Within r²SCAN on r²SCAN+rVV10 geometries, a surface Hf atom (bonded to 6 O, and to O of the adsorbate; 1.3 Å below the adsorbate-free surface's top heavy atom; one of 2 alike) beside intact adsorbed Si(OEt)4 on clean monoclinic HfO₂(1̄11) surface (areal coverage of 0.76 per square nanometer) is found to have a Bader charge on Hf in the ground state of 2.65 e and a q_Bader(Hf) with the core hole (hole charge included) of 2.80 e.